Calculations on an ordered monolayer of the thiol C4H10S (R-SH → RS* + ½ H2, R = butyl) on bare RuAl(110) (5.32 molecules per nm², 2 per cell) with BEEF-vdW on rev-vdW-DF2 geometries (remark: this kind of calculation missed its lab check; r2SCAN+rVV10's magnetism here may be an artefact; such changes were mostly too negative) yield a change in work function on coating of -1.28 eV. With optB88-vdW on rev-vdW-DF2 geometries, we obtain for an ordered monolayer of the phosphonic acid C11H26NO3P (R-PO(OH)2 → RPO3H* + ½ H2, R = 11-aminoundecyl) on bare W(110) (4.04 molecules per nm², 2 per cell) (remark: this kind of calculation missed its lab check; such changes were mostly too negative; noisy by about 0.05 eV; its size may be too small, as electrons can leak through the layer) a change in work function on coating of -3.55 eV. Calculations on an ordered monolayer of the phosphonic acid C18H39O3P (R-PO(OH)2 → RPO3H* + ½ H2, R = octadecyl) on bare WC(0001), ending in W (molecules packed at 3.42 per nm², 1 to a cell) with rev-vdW-DF2 (remark: this kind of calculation missed its lab check; such changes were mostly too negative) yield a change in work function on coating of -2.50 eV. With r2SCAN+rVV10 on rev-vdW-DF2 geometries, we obtain for an ordered monolayer of the alcohol C4H10O (R-OH → RO* + H*, R = butyl, H* on a surface anion) on bare rutile SnO2(110) (4.66 molecules per nm², 2 per cell) (remark: this kind of calculation missed its lab check; sensitive to the slab's thickness; such changes were mostly too negative; protons moved, so the layer isn't quite the equation's product) a change in work function on coating (the step in the vacuum level, with no band bending) of -2.24 eV.